Computed values

Q: What does r2SCAN+rVV10 with HSE06 band edges give for CdO(100) with a Ni$_3$N(0001) overlayer (remark: this method failed a lab check: a barrier's change between two metals on one substrate)?
A: The electron barrier is -1.11 eV and the hole barrier is 1.99 eV.